We ran PET-OMat-S (machine-learned potential) on monoclinic K₂AuCoO₄ (potassium gold cobalt oxide) [Pm] and found that its volume is 19.7 Å³/atom.